We ran a mean-field microkinetic model on r2SCAN+rVV10//rev-vdW-DF2 (worse than guessing on published processes) on thermal ALD of copper on Cu(111) from Cu(1-dimethylamino-2-propoxide)2 with H$_{2}$O as co-reactant (doses: 10 Pa for 2 s then 100 Pa for 10 s, with 5 s purges, dmap: 1-dimethylamino-2-propoxide) (remark: this model missed its lab check; deposition by the precursor itself is probably false at low temperatures; the precursor already loosens a ligand as it lands; the model has no sink for the precursor's carbon, so any that stays limits growth; saturation is unsure, as dense layers rebuild the surface; unlimited, CVD-like growth from an endless supply of gas) and found that its net areal density of Cu atoms added per cycle at 300 °C is 82000 atoms/nm².